## BiSbTe₃ in P2/m, no. 10, tantalum interstitial, chemically ordered alloy
DD-RSH-CAM results
remark: a lower state may be missing; a charge may not be stable; a further charge may be stable; this method missed its lab check
highest thermodynamically stable charge state: 5 e

## HfO₄Zr in P2₁, no. 4, argon interstitial, chemically ordered alloy
r2SCAN with HSE06 band edges results
remark: the carriers may be the host's own; a lower state may be missing; the guest may have taken a host atom's site; a further charge may be stable
highest thermodynamically stable charge state: 2 e

## ordered inverse spinel O₄SnZn₂ in P4₁22, no. 91, phosphorus atom occupying a tin lattice site
DD-RSH-CAM results
remark: this method missed its lab check
highest thermodynamically stable charge state: 1 e
lower end of the stable charge-state range: 0.00 e

## normal spinel Al₂MgO₄, tungsten interstitial
r2SCAN with HSE06 band edges results
remark: a lower state may be missing; the guest may have taken a host atom's site
highest thermodynamically stable charge state: 6 e

## CdMg₃Te₄ in P4̄3m, no. 215, silicon atom occupying a tellurium lattice site, chemically ordered alloy
DD-RSH-CAM results
remark: a further charge may be stable
highest thermodynamically stable charge state: 4 e
lower end of the stable charge-state range: -2 e

## MgO₂Zn in Pmc2₁, no. 26, lithium interstitial, chemically ordered alloy
hybrid DFT (HSE06) results
remark: a lower state may be missing; this method missed its lab check
highest thermodynamically stable charge state: 1 e
lower end of the stable charge-state range: 0.00 e

## MgZn3Se4 in P-43m, W on Mg's site, an ordered alloy
hybrid DFT (HSE06) results
highest thermodynamically stable charge state: 2 e
lower end of the stable charge-state range: 0.00 e

## cubic O₃Sc₂, iridium atom occupying a scandium lattice site, lattice site of multiplicity 8 and Wyckoff letter a, bonded to 6 O, bond lengths averaging 2.12 Å
hybrid DFT (HSE06) results
remark: a further charge may be stable
highest thermodynamically stable charge state: 3 e
lower end of the stable charge-state range: -4 e

## bromellite (BeO), platinum atom occupying a beryllium lattice site
hybrid DFT (HSE06) results
remark: a further charge may be stable
highest thermodynamically stable charge state: 2 e
lower end of the stable charge-state range: -4 e

## rock-salt PbSe in Fm-3m, Ir on Pb's site
r2SCAN+rVV10 with HSE06 band edges results
remark: this method missed its lab check
highest thermodynamically stable charge state: 1 e
lower end of the stable charge-state range: 0.00 e

## MgZnSe2 in P-4m2, Sn on Zn's site, an ordered alloy
hybrid DFT (HSE06) results
highest thermodynamically stable charge state: 2 e
lower end of the stable charge-state range: 0.00 e

## AlInP₂ in P4̄m2, no. 115, hafnium atom occupying an indium lattice site
r2SCAN with HSE06 band edges results
remark: a further charge may be stable; this method missed its lab check
highest thermodynamically stable charge state: 1 e
lower end of the stable charge-state range: 0.00 e